Calculated properties

DFT-PBEsol gives a thin (001)-oriented layer of AuGa (thickness: approx. 9 Å) a lattice constant a of 3.656 Å, a lattice constant b of 6.032 Å, a mean distance to the nearest neighbour of 2.607 Å and a height between the outermost atoms of 8.498 Å.
DFT-PBEsol gives a (11-20)-oriented CuPt-ordered GaAs0.5Sb0.5 surface (8.3 Å thick) an ionization potential of 4.76 eV.
DFT (LDA) gives a (001)-oriented cadmium chloride surface (Pnnm, #58) (3.9 Å thick) an electron affinity of 4.85 eV.
DFT-PBEsol gives the (11-20) surface of wurtzite ZnS (P63mc) (7.7 Å film) (remark: doubtful: it includes the strain energy of another functional's geometry) a surface energy of 0.46 J/m².
DFT-PBE predicts that a (001)-oriented Ta2NbC3 surface (Immm, #71) (14.2 Å thick) has a work function of 4.11 eV.
DFT-PBE gives a two-dimensional (2D) nanosheet of gallium(II) sulfide an electron affinity of 3.93 eV.
PET-OMat-S (machine-learned potential) gives NbW3 (Cmmm) an energy of formation of -0.04 eV per atom.
DFT (r2SCAN) predicts that neutral B on the Ga site (site 1 of 2) in Ga2BP3 (Cc, #9) (36-site supercell, all Δμ = 0 relative to the elemental phases) has a defect formation energy of 1.15 eV.